DFT (r2SCAN) gives KLiN₂O₆ (R3̄, no. 148) a density of 2.25 g/cm3, an energy relative to competing phases of 16 meV per atom and a cohesive energy E_c of 3.93 eV atom⁻¹.
DFT (r2SCAN) predicts that NiPdPtGe (Fmmm) has an atomic volume of 13.7 Å^3/atom.